La2YNi2B2N3(100) slab [No. 139], 3.6-Å-thick slab by vdW-DF2 -> workfunction 3.26 eV
LaAgCu, (110) film, about 8 Å thick (on the ordered crystal's own axes), with Y for the outermost La by HISS -> workfunction 2.71 eV
TiCoAl(100) slab [No. 63], 7.7-Å-thick slab by HSE12 -> workfunction 4.17 eV
ScIrO4(001) slab [No. 14], 10.5-Å-thick slab by DFT-PBEsol -> workfunction 5.53 eV
Zr4CSb2As, (11-20) film, ca. 7 Å thick by DFT-PBEsol -> workfunction 4.01 eV
TiNiAl2(11-20) slab [No. 156], 9.8-Å-thick slab by BEEF-vdW -> workfunction 3.84 eV
NiPS(010) slab [No. 29], 11.0-Å-thick slab by BEEF-vdW -> workfunction 5.33 eV
TiMoN(110) slab [No. 109], 5.9-Å-thick slab by WC -> workfunction 3.15 eV
Nb2AuC(11-20) slab [No. 160], 4.7-Å-thick slab by DFT-HSE06 -> workfunction 4.01 eV
In3Se2S2(110) slab [No. 12], 11.1-Å-thick slab by DFT-r2SCAN -> workfunction 5.21 eV
Ca4AlSn3 [I4/mcm], (101) surface, 8.0 Å film by DFT-r2SCAN -> workfunction 3.28 eV
Ba2Sr2Ca3 [P-1], (010) surface, 17.0 Å film by SOGGA -> workfunction 2.64 eV
WIr2Al, (110) film, ca. 10 Å thick by DFT-PBEsol -> workfunction 4.87 eV
ZrSnSe4, sheet by DFT-PBEsol (remark: doubtful) -> workfunction 5.84 eV
Ti2VFe(110) slab [No. 123], 4.1-Å-thick slab by DFT-r2SCAN -> workfunction 4.14 eV
Fe3Al2Ge(10-10) slab [No. 194], 8.4-Å-thick slab by DFT-HSE06 -> workfunction 4.34 eV